Computed values

compound & symmetry & system & theory & remark & theoretical band gap E_g [eV] \\
\hline
NbMoWSSe5 & Cm & - & GFN1-xTB (tight binding) & - & 0.00 \\
Zr3NbMg2C2 & P-3m1 & P3m1-ordered, unlike-pair fraction 0% & hybrid DFT (HSE06) & - & 0.00 \\
C14H12N2S4 & P-1 & at 2 GPa & HSE06+D3 & - & 1.69 \\
KBaGeO3F & P-6m2 & - & DFT (r2SCAN) & - & 3.37 \\
Cs2WBr6 & Fm-3m & - & PBEsol+U & - & 0.00 \\
Y3Sc2SiTe5 & C2/m & - & hybrid DFT (HSE06) & - & 0.00 \\
CoPdS2 & P-6m2 & - & hybrid DFT (HSE06) & - & 0.00 \\
ZrSnSi2O8 & I-4 & - & DFT (r2SCAN) & - & 3.72 \\
SnNBr & R-3m & - & HSE06+D3(BJ) & - & 1.78 \\
Sn3Se2Te4 & P-3m1 & - & HSEsol+SOC & - & 0.00 \\
CsNa2VSe4 & I-42m & - & hybrid DFT (HSE06) & - & 2.03 \\
AuSbTe & C2/m & - & DFT-LDA & - & 0.00 \\
NbNi3Si2 & C2/m & - & hybrid DFT (HSE06) & - & 0.00 \\
Ge2S3Se & Pm & constrained to the Hf2S3Se lattice & r²SCAN+D3(BJ) & - & 0.53 \\
SbNS2F6 & C2/m & P = 2 GPa & HSE06+D3 & - & 3.52 \\
In3B2PAs4 & Imm2 & - & hybrid DFT (HSE06) & doubtful & 0.40 \\